Calculated properties

Within vdW-DF-cx, neutral Vac_Ge (site 2 of 7) in trigonal Sn₃Ge₇Si₂ (space group P3m1, No. 156) (36-atom cell) is found to have a density of states within about 0.4 eV of the Fermi level of 0.223 states/eV per atom.

Within r²SCAN, Cr2Ta2C3 (space group C2/m) is found to have a volume of 11 Å³/atom.

Within PET-OMat-S+D3(BJ) (machine-learned potential), Sc3In2Al3N8 (space group P3m1) is found to have an elastic constant C44 of 53.49 GPa and a Poisson's ratio (Hill average) of 0.328.

A neutral O vacancy (site 4 of 8) in LaAlTa2O8 (space group Cm) (48-atom cell) was studied in GGA-PBEsol, where its net spin moment of the cell equals 2 μB and its largest spin moment on one atom equals 0.320 μB.

Within GGA-PBEsol, monoclinic Y₂Lu₂As₂SbBi (space group P2/m, No. 10) is found to have a density of states within about 0.4 eV of the Fermi level of 0.196 states/eV per atom and an energy of mixing from Lu4As2SbBi and Y4As2SbBi in the P2/m structure of 4.438 meV/atom.

Within GGA-PBEsol, Mn_V (site 1 of 2) in orthorhombic V₃Cr₅ (space group Cmmm, No. 65) (1 in 12) is found to have a substitution energy of -0.1 eV.

Within r²SCAN, the (11-20) surface of CoPtNiSi3 (space group R3m) (3.7 Å film) (remark: doubtful: the cells may differ in a second way, such as a distortion that only some of them made, so their differences needn't come from the stated change) is found to have a distance between the film's outermost nuclei of 2.629 Å.

A neutral Fe vacancy in LaTi2FeO6 (space group R3) (40-atom cell) was studied in PBEsol+DMFT, where its largest lasting moment of a d shell in the paramagnet equals 3.880 μB and its largest instantaneous moment of a d shell equals 3.899 μB.

Within r2SCAN+D3(BJ)-ATM, a neutral F vacancy (site 1 of 2) in Sr6N2OF3 (space group C2/m) (36-atom cell) is found to have a density of states within about 0.4 eV of the Fermi level of 0.253 states/eV per atom.

Within GGA-PBEsol, the (010) surface of FeCo3Pd3 (space group Imm2) (3.5 Å film) is found to have a density of states within about 0.2 eV of the Fermi level of 1.224 states/eV per atom, a spin polarisation near the Fermi level of -67.57 % and a largest spin moment on one atom of 2.961 μB.

Cu substituting for Ag in Pd2Au5Ag (space group Pbam) (1 in 4) was studied in r²SCAN, where its density of states within about 0.4 eV of the Fermi level equals 0.321 states/eV per atom.

A neutral Se vacancy (site 2 of 7) in Hf4SSe7 (space group P3m1) (36-atom cell, from the pure elements) was studied in vdW-DF2, where its formation energy equals 3.5 eV.

the (001) monoclinic V₂Mo₅ surface (space group C2/m, No. 12) (6.8 Å film) was studied in GGA-PBEsol, where its surface energy equals 3.6 J/m2.

Within MS1, a two-dimensional (2D) nanosheet of rhombohedral MgI₂ (space group R3̄m, No. 166) (1 layer) is found to have a hole mass (harmonic mean over directions) of 0.662 m_e.

Within r2SCAN0, neutral Vac_Cl (site 1 of 2) in rhombohedral LiAgPb₂Cl₆ (space group R3, No. 146) (40-atom cell) (remark: doubtful) is found to have a computed widest gap near the Fermi level of 2.128 eV.

tetragonal Sc₄Zn (space group I4/mmm, No. 139) was studied in optPBE-vdW, where its density of states within about 0.4 eV of the Fermi level equals 1.516 states/eV per atom.